DFT results

At the HISS level, Ag2PdCa3 (P4/mmm) shows a DOS within ~0.4 eV of E_F of 0.452 states/eV per atom. According to DFT-HSE06, a neutral N-on-P antisite defect (site 2 of 2) in B6N3P2As (P3m1) (48-atom host supercell) has a DOS within ~0.4 eV of E_F of 0.014 states/eV per atom. According to DFT-PBEsol, an Ag substitutional on Mg in BiPdMg2 (P4/mmm) (substitution level 1/16) has a DOS within ~0.4 eV of E_F of 0.348 states/eV per atom. At the DFT-PBEsol level, a neutral Fe vacancy defect (site 4 of 4) in Al3Fe8Nb (P3m1) (36-atom host supercell) shows a DOS within ~0.4 eV of E_F of 1.044 states/eV per atom, a spin polarization near the Fermi level of -1.64 %, a net spin magnetic moment per cell of 25.6 μB and a maximum local spin moment of 1.667 μB. At the mBEEF level, the (010) surface of SrPt2As2 (P21/c) (8.9 Å film) (remark: doubtful: the cells may differ in a second way, such as a distortion that only some of them made, so their differences needn't come from the stated change) shows a DOS within ~0.4 eV of E_F of 0.448 states/eV per atom. According to DFT-HSE06, a Sn substitutional on Si in W2Si (I4/mcm) (substitution level 1/8) has a DOS within ~0.4 eV of E_F of 0.448 states/eV per atom. According to vdW-DF-cx, Pt3Ni2Pd4 (Fmm2) has a DOS within ~0.4 eV of E_F of 1.559 states/eV per atom, a spin polarization near the Fermi level of -28.33 % and a maximum local spin moment of 0.791 μB. At the DFT-HSE06 level, Sn4Ni3PdSr2 (P-4m2) shows a DOS within ~0.4 eV of E_F of 0.457 states/eV per atom. At the rev-vdW-DF2 level, Zr5Sb3As (P6_3/mcm) shows a DOS within ~0.4 eV of E_F of 0.575 states/eV per atom. At the DFT-r2SCAN level, Pd substituting for Pt (site 3 of 3) in Co3Pt5 (P4/mmm) (10% Pd) shows a DOS within ~0.4 eV of E_F of 0.783 states/eV per atom, a spin polarization near the Fermi level of -54.08 %, a net spin magnetic moment per cell of 16.12 μB and a maximum local spin moment of 2.246 μB. At the DFT-r2SCAN level, Bi substituting for Au in Ba2AuS3 (C2/m) (1 in 5) shows a DOS within ~0.4 eV of E_F of 0.108 states/eV per atom. At the DFT-PBEsol level, a Sn substitutional on Al in AlCoY2 (P4/mmm) (substitution level 1/8) shows a DOS within ~0.4 eV of E_F of 0.591 states/eV per atom, a spin polarization near the Fermi level of 1.58 %, a net spin magnetic moment per cell of 5.455 μB and a maximum local spin moment of 0.972 μB.